formula; symmetry; system; method; remark; mean electron effective mass [m_e]
Mg4 O8 Si1 Sn1; P3m1; uniaxially strained by -1% along [1-100]; LDA; -; 0.42
Li4SnS4 (lithium tin sulfide); I-42m; -; PBEsol; -; 0.49
ZnSnO3 (zinc tin oxide); Amm2; -; PBEsol; -; 0.22
Rb-Mg-Bi compound RbMg4Bi3; P4/mmm; -; LDA; -; 0.31
C6H5FN2S2; P21/c; -; HSE06+D3; -; 2.51
hexagonal La2O3; -; under +4.5% shear between [1-100] and [0001]; HSE06; -; 1.02
C46H44N6Se2; P-1; -; r²SCAN+D3(BJ); doubtful; 3.14
B1 In1 N2; P3m1; constrained to the GaBN2 lattice; HSE06; -; 0.37
Y3Sc3Ga2N8 (yttrium scandium gallium nitride); R3m; -; r2SCAN; -; 0.37
CsAuHgSe2; Cmme; -; PBEsol; -; 0.25
Ag3AuO6 (silver gold oxide); P1; -; TM; -; 0.88
HgZn4Te5 (mercury zinc telluride); R3m; uniaxially strained by +2% along [0001]; WC; -; 0.05
BaIn2SnO6 (barium indium tin oxide); R-3; -; HSE06; -; 0.35
Hg3Zn2Te5 (mercury zinc telluride); Cm; -; r2SCAN; -; 0.03
I1 O6 Pt1 Rb1; P312; -; TM; doubtful; 2.07
C14H14N4O4; P-1; -; HSE06+D3(BJ); doubtful; 3.06
MgTiCl6 (magnesium titanium chloride); P3; -; r2SCAN; -; 3.72
Be2Zn2TeS3; Cm; -; PBEsol; doubtful; 0.40
B2 K4 Li1 Na1 P4; Cm; under 3 GPa; HLE17; doubtful; 1.28
Cd3MgS4 (cadmium magnesium sulfide); R-3m; -; PBEsol; -; 0.24
As2SSe2; C2/m; at 0.5 GPa; r²SCAN+D4; -; 0.17
CaSnC2O6; R-3; -; MGGAC; -; 1.18
Pb5 S2 Se2 Te1; C2/m; -; PBEsol; doubtful: the gap is so narrow that the bands may be inverted; 0.12
C18H18Br2N2O2; P-1; under 2 GPa; LDA; doubtful; 2.61